When an In atom (bonded to 5 O; 2.77 Å from the defect) at interstitial H (charge -1; as a hydroxyl; nearest metals Ga at 2.3 Å, In at 2.6 Å, In at 2.8 Å, In at 2.8 Å and Ga at 3.0 Å) in amorphous phase of In-Ga-Zn-O with 3:1:2 cation stoichiometry is calculated with LAK on r²SCAN geometries (remark: such values missed their lab check, which had only other elements; a learned potential made the glass; it may ionize in a larger cell; metals trap two of the electrons, and in HSE06 such forms are almost never as stable as charge +1), the ¹¹⁵In nuclear quadrupole coupling constant (C_Q) is 106 MHz.
We ran hybrid DFT (HSE06) on Ge on Y's site next to Hf on Y's site in cubic Y2O3 (space group Ia-3) (charge -1, spin 1/2, on the Y site with 6 O at a mean 2.28 Å and the Y site with 6 O at a mean 2.28 Å, about C1 symmetry, nucleus: O with 3 Y at 2.18 to 2.24 Å, 2.95 Å from the atom with the most spin) and found that its ¹⁷O isotropic hyperfine coupling constant is -9.85 MHz, its axial component of the ¹⁷O hyperfine tensor, (A∥ − A$_{iso}$)/2 is -2.73 MHz, its eQV_zz/h at the ¹⁷O nucleus is -0.94 MHz, its EFG asymmetry parameter η is 0.22, its spin density integrated over the atom's Voronoi cell is 0.023 electrons and its l = 0 projected spin population in the atom's PAW sphere is 0.001 electrons.
We ran HSE06 band edges on the r²SCAN+rVV10 line-up on a shorted capacitor of wurtzite Al0.67Sc0.33N (0001) between Ti-ended TiN(111) electrodes (8 cation planes thick, ordered alloy with zigzag chains of the rarer cation, rock-salt TiN strained to fit the film, single domain, with 1/3 O added for each outermost cation at its top interface, polarized away from the top interface) (remark: this method missed its lab check; the electrode is strained by up to 5.6%; an interface reacted; sensitive to spin; carriers spilled into the film in r2SCAN+rVV10, so barriers and fields reflect a pinned band edge, not the interface) and found that its electron SBH at the interface on the tail side of the polarization vector is 0.12 eV, its n-type Schottky barrier with polarisation pointing towards the interface is 2.14 eV, its hole injection barrier at the electrode from which the polarization points away is 4.24 eV and its hole Schottky barrier height with polarization pointing toward the interface is 2.22 eV.
When the aqueous hydrolysis of the Si-O bond of Si(NH$_{2}$)(OH)$_{2}$-OSiH$_{3}$ (SiON cluster model) assisted by NH$_{3}$ (3 added explicit waters, c(etchant) = 1 mol/L, associative path instead of the lowest path located) is calculated with r²SCAN-D4/SMD//B3LYP-D4 (remark: this method missed its lab check), the free energy of activation ΔG$_{act}$ (25 °C, max. rise from reactants or any prior minimum) is 54.6 kJ mol⁻¹.
When an S vacancy with added Cl near the interface of amorphous HfO2 on monolayer WS2 (1.5 Å into the monolayer WS2 from interface 1) is calculated with HSE06+D3(BJ) (remark: one site in one model; its depth differs with its charge), the integrated spin density in charge state -1 is 0.00 μ_B, the minimum bond length at the Cl atom (Cl–Hf bond), charge state -1 is 2.531 Å and the IAO charge of the Cl atom, charge state -1 is -0.50 e.
When near-interfacial V_O defect with one H atom added, a-HfO$_{2}$ on a-SiO$_{2}$ (5.5 angstroms inside the SiO$_{2}$ (amorphous) from interface 1) is calculated with hybrid DFT (HSE06) (remark: one site in one model; the passivant doesn't stay bonded at the defect; not checked against measurements), the binding energy versus interstitial H 4.0 Å into amorphous SiO$_{2}$, positive if bound, p-type limit with E$_{F}$ at the a-HfO$_{2}$ VBM is -1.18 eV.
We ran DFT (PBEsol) on In-doped wurtzite GaN with In on 16.7% of cation sites ((0001) film biaxially strained by -2%, one Ga$_{40}$In$_{8}$N$_{48}$ SQS, P reversal in 48 f.u., lowest path found, path unconstrained) (remark: not checked against measurements) and found that its polarization switching barrier is 120.1 meV per formula unit.
We ran harmonic transition-state theory on optB88-vdW//rev-vdW-DF2 on ring opening of adsorbed cyclo[CCHCH(O)CHCH] to CHCCHCHCHO* on Pt(111) (remark: the same calculation in rev-vdW-DF2 missed its lab check on barriers) and found that its log10(k$_{1}$/s⁻¹), forward step, T = 200 °C is 6.2, its log10(k$_{1}$/s⁻¹), forward step, T = 300 °C is 7.5, its log10(k$_{1}$/s⁻¹), forward step, T = 400 °C is 8.5 and its log10(k_−1/s⁻¹), reverse step, T = 300 °C is 1.3.
When a substitutional titanium impurity at the lanthanum site (Ti$_{La}$) in rhombohedral AlLaO$_{3}$ (space group R$\bar{3}$c) (optimal growth conditions for doping, Ti at -0.99 eV and La at -2.83 eV on a chemical-potential scale where the pure elements are 0) is calculated with r²SCAN with HSE06 band edges (remark: not checked against measurements), the formation energy (charge +1, Fermi level at VBM) is -0.54 eV, the formation energy (charge 0, Fermi level at VBM) is 2.16 eV, the formation energy (charge -1, Fermi level at VBM) is 6.14 eV and the formation energy ΔE$_{f}$ with the Fermi level at the center of the bandgap is 2.12 eV.
When a defect pair of a substitutional titanium impurity at the hafnium site and a substitutional zirconium impurity at the hafnium site (Ti$_{Hf}$–Zr$_{Hf}$) in monoclinic HfO$_{2}$ (space group P2$_{1}$/c) (charge 0, atom: Ti with 7 O at 1.89 to 2.31 Å, part of the defect) is calculated with DFT (r2SCAN), the ground-state Bader charge of Ti is 2.32 e.
We ran DFT (r2SCAN) on BAs (space group F$\bar{4}$3m) (constant hydrostatic P = 4 GPa, tension ∥ [100], other σ$_{ij}$ relaxed, σ and ε referenced to the state under P alone) and found that its effective elastic modulus of the slowest sound wave at tensile strain ε = 27.5% is 7.2 GPa.
When a Ta atom (in C8H24N4Ta; bonded to 4 N, and to O of the surface) of the adsorbed product of the step O-H* + Ta(NMe2)5 → O-Ta(NMe2)4* + HNMe2 on hydroxylated β-Ga$_{2}$O$_{3}$(010) surface with 5.8 terminal and 5.8 bridging OH groups per nm² (surface coverage 0.73 nm⁻²) is calculated with r²SCAN ΔSCF on r²SCAN+rVV10 geometries (remark: not checked against measurements; the product may have lower forms; less sure for a transition metal in a compound), the core-level Ta 4f7/2 binding-energy shift relative to Ta bonded to 5 N in gaseous Ta(NMe2)5 is -0.16 eV, the initial-state part of the Ta 4f7/2 shift (relative to Ta bonded to 5 N in gaseous Ta(NMe2)5) is 0.51 eV and the final-state (screening) part of the Ta 4f7/2 shift (relative to Ta bonded to 5 N in gaseous Ta(NMe2)5) is -0.67 eV.